DFT results

At the PBEsol ΔSCF on r2SCAN+rVV10 geometries level, a surface Cu atom (bonded to 9 Cu, and to Cl of the adsorbate; level with the adsorbate-free surface's top heavy atom; one of 9 alike) beside reacted AsCl3 (split into As (on Cu) and 3 × Cl (on Cu)) on clean Cu(111) (coverage 1.14 per nm²) (remark: its lab check passed, but had no case like this; other products may be lower) shows a core-level Cu 2p3/2 binding energy (from the Fermi level, calibrated to one measured line) of 932.60 eV and a core-level Cu 2p3/2 binding-energy shift (relative to the substrate's own line) of -0.21 eV.